With rev-vdW-DF2, we obtain for the dissociation step *CCCHCHC(C)CC → *CHCHCC + *CCCC on the (101̄5) facet of Ru (remark: not checked against measurements) a reaction energy (each species adsorbed separately) of 0.18 eV.

Calculations on CCO(a) → C2(a) + O(a) on the Mo(111) facet with RPBE//rev-vdW-DF2 (remark: not checked against measurements) yield a reaction energy (each species adsorbed separately) of -0.87 eV.